Fe3Mn in I4/mmm, #139 was studied in BEEF-vdW (remark: doubtful: it includes the strain energy of another functional's geometry), where its E_f equals 0.11 eV/atom.
Bi2AsS2 in C2/m was studied in r2SCAN+SOC (remark: doubtful: it includes the strain energy of another functional's geometry), where its E_f equals -0.20 eV/atom.
RuNa5O4 in C2/m, #12 was studied in GGA-PBEsol, where its E_f equals -1.26 eV/atom.
InAlScYN4 in P2/m, #10 was studied in r2SCAN+rVV10, where its E_f equals -1.36 eV/atom.
NbMo3Cu2Al6 in P3m1 was studied in r²SCAN, where its E_f equals -0.31 eV/atom.
In2Ag3Au8 in Cmmm, #65 was studied in HSE (remark: doubtful: it includes the strain energy of another functional's geometry), where its E_f equals -0.03 eV/atom.
Ni4ScMg3 in P4/mmm, #123 was studied in GGA-PBEsol, where its E_f equals -0.21 eV/atom.
Within HSE, Cu2Ag7 in C2/m, #12 is found to have an E_f of 0.03 eV/atom.
RhMg2Sr in Cmcm, #63 was studied in GGA-PBEsol, where its E_f equals -0.29 eV/atom.
Within PET-MAD-S 1.6 (machine-learned potential), ordered Ba0.75Sr0.25AuSn in C2/m, #12 is found to have an E_f of -0.80 eV/atom.
Ga2ZnMgSr in I-4m2, #119 was studied in HSE, where its E_f equals -0.35 eV/atom.
Ag3K2RbC6 in C2/m, #12 was studied in GGA-PBEsol, where its E_f equals 0.43 eV/atom.